DFT results

an isolated pair of neutral Pd and Bi atoms (lowest electronic state found, relative to the separate atoms) was studied in scalar-relativistic ωB97M-V (remark: not checked against measurements), where its energy relative to the separated atoms at R = 0.4 Å equals 8448.7 eV, its energy relative to the separated atoms at R = 0.45 Å equals 5911.5 eV, its energy relative to the separated atoms at R = 0.5 Å equals 4277.0 eV, its energy relative to the separated atoms at R = 0.6 Å equals 2402.9 eV, its energy relative to the separated atoms at R = 0.7 Å equals 1395.6 eV and its energy relative to the separated atoms at R = 0.8 Å equals 830.3 eV.

Within scalar-relativistic CCSD(T), a free pair of neutral carbon and titanium atoms (lowest electronic state found, relative to the separate atoms) (remark: not checked against measurements) is found to have an energy relative to the separated atoms at R = 0.35 Å of 844.1 eV, an energy relative to the separated atoms at R = 0.4 Å of 608.8 eV, an energy relative to the separated atoms at R = 0.45 Å of 453.3 eV, an energy relative to the separated atoms at R = 0.5 Å of 342.9 eV, an energy relative to the separated atoms at R = 0.6 Å of 194.2 eV and an energy relative to the separated atoms at R = 0.7 Å of 107.4 eV.

Within scalar-relativistic PBE0, an isolated pair of neutral C and Al atoms (lowest electronic state found, relative to the separate atoms) (remark: not checked against measurements) is found to have an energy relative to the separated atoms at R = 1.3 Å of 4.316 eV, an energy relative to the separated atoms at R = 1.4 Å of 1.301 eV, an energy relative to the separated atoms at R = 1.5 Å of -0.576 eV and an energy relative to the separated atoms at R = 1.6 Å of -2.023 eV.

Within scalar-relativistic CCSD(T), a free pair of neutral vanadium and lutetium atoms (lowest electronic state found, relative to the separate atoms) (remark: not checked against measurements; less sure, as one determinant describes the pair poorly) is found to have an energy relative to the separated atoms at R = 1.8 Å of 1.860 eV.

Within scalar-relativistic CCSD(T), a free pair of neutral niobium and bismuth atoms (lowest electronic state found, relative to the separate atoms) (remark: not checked against measurements; lacks spin-orbit coupling, which matters here) is found to have an energy relative to the separated atoms at R = 2 Å of 2.991 eV, an energy relative to the separated atoms at R = 2.2 Å of -0.692 eV and an energy relative to the separated atoms at R = 2.4 Å of -2.010 eV.

Within scalar-relativistic r2SCAN, a free pair of neutral sulfur and tin atoms (lowest electronic state found, relative to the separate atoms) (remark: not checked against measurements) is found to have an energy relative to the separated atoms at R = 0.6 Å of 865.4 eV, an energy relative to the separated atoms at R = 0.7 Å of 519.8 eV, an energy relative to the separated atoms at R = 0.8 Å of 312.7 eV, an energy relative to the separated atoms at R = 0.9 Å of 194.1 eV, an energy relative to the separated atoms at R = 1 Å of 124.8 eV and an energy relative to the separated atoms at R = 1.1 Å of 82.07 eV.

an isolated pair of neutral Be and Ne atoms (lowest electronic state found, relative to the separate atoms) was studied in scalar-relativistic CCSD(T) (remark: not checked against measurements), where its energy relative to the separated atoms at R = 0.05 Å equals 8352.6 eV, its energy relative to the separated atoms at R = 0.07 Å equals 5366.1 eV, its energy relative to the separated atoms at R = 0.1 Å equals 3236.1 eV, its energy relative to the separated atoms at R = 0.125 Å equals 2290.1 eV, its energy relative to the separated atoms at R = 0.15 Å equals 1687.7 eV and its energy relative to the separated atoms at R = 0.2 Å equals 995.4 eV.

a free pair of neutral tin and hafnium atoms (lowest electronic state found, relative to the separate atoms) was studied in scalar-relativistic LDA (remark: not checked against measurements), where its energy relative to the separated atoms at R = 0.4 Å equals 7972.0 eV, its energy relative to the separated atoms at R = 0.45 Å equals 5483.8 eV, its energy relative to the separated atoms at R = 0.5 Å equals 3879.0 eV, its energy relative to the separated atoms at R = 0.6 Å equals 2096.1 eV, its energy relative to the separated atoms at R = 0.7 Å equals 1196.7 eV and its energy relative to the separated atoms at R = 0.8 Å equals 701.2 eV.

a free pair of neutral potassium and tin atoms (lowest electronic state found, relative to the separate atoms) was studied in scalar-relativistic MP2 (remark: not checked against measurements), where its energy relative to the separated atoms at R = 2.2 Å equals 2.006 eV, its energy relative to the separated atoms at R = 2.4 Å equals 0.363 eV, its energy relative to the separated atoms at R = 2.6 Å equals -0.591 eV and its energy relative to the separated atoms at R = 2.8 Å equals -1.103 eV.

a free pair of neutral arsenic and barium atoms (lowest electronic state found, relative to the separate atoms) was studied in scalar-relativistic r2SCAN (remark: not checked against measurements), where its energy relative to the separated atoms at R = 2.2 Å equals -0.650 eV and its energy relative to the separated atoms at R = 2.4 Å equals -1.848 eV.

Within scalar-relativistic Hartree-Fock, a free pair of neutral lithium and fluorine atoms (lowest electronic state found, relative to the separate atoms) (remark: not checked against measurements) is found to have an energy relative to the separated atoms at R = 0.05 Å of 5700.4 eV, an energy relative to the separated atoms at R = 0.07 Å of 3669.2 eV, an energy relative to the separated atoms at R = 0.1 Å of 2225.1 eV, an energy relative to the separated atoms at R = 0.125 Å of 1585.0 eV, an energy relative to the separated atoms at R = 0.15 Å of 1174.6 eV and an energy relative to the separated atoms at R = 0.2 Å of 692.4 eV.

an isolated pair of neutral Mn and Pb atoms (lowest electronic state found, relative to the separate atoms) was studied in scalar-relativistic MP2 (remark: not checked against measurements; lacks spin-orbit coupling, which matters here), where its energy relative to the separated atoms at R = 1 Å equals 193.0 eV, its energy relative to the separated atoms at R = 1.1 Å equals 127.6 eV, its energy relative to the separated atoms at R = 1.2 Å equals 86.27 eV, its energy relative to the separated atoms at R = 1.3 Å equals 57.06 eV, its energy relative to the separated atoms at R = 1.4 Å equals 37.88 eV and its energy relative to the separated atoms at R = 1.5 Å equals 26.23 eV.